DFT results

| Formula | Symmetry | Theory | Remark | Mean distance between the Se site and its first-shell neighbors [Å] |
|---|---|---|---|---|
| C4H6N2Se3 | P21/c | HSE06+D3 | - | 1.875 |
| CdSbSe2Cl | C2/m | HSE06 | - | 2.845 |
| InAlTeSe2 | Cm | rVV10 | - | 2.450 |
| BeHgCuSe3 | Imm2 | r2SCAN | doubtful: the result may have an error that comes from the set-up or the analysis | 2.386 |
| Cs2Se5 | C2/m | r2SCAN | - | 2.860 |
| C10H16N2O3Se4 | C2/c | r²SCAN+D3(BJ) | - | 1.859 |
| Ba2CaTaSe6 | C2/m | r2SCAN | - | 2.563 |
| Ge2BiSbSe6 | Cm | PBEsol | - | 2.829 |
| AuPSe2 | Pm | r²SCAN+D3(BJ) | - | 2.267 |
| Ta2NbSe4 | Pm | r2SCAN | - | 2.677 |
| ZnWSe4 | C2/c | r²SCAN+rVV10 | - | 2.500 |
| Cs2HgSe2 | C2/m | PBEsol | - | 2.433 |